{"formula": "SrO₂", "sg": "C2/c", "xc": "r2SCAN", "shear modulus [GPa]": 33.1, "Young's modulus [GPa]": 86.8, "Poisson ratio": 0.31, "density [g/cm³]": 4.53, "hydrostatic bulk modulus [GPa]": 73.7, "universal anisotropy index": 0.98, "observed": "SrO2 (tetragonal, I4/mmm): density = 4.7 g/cm³"}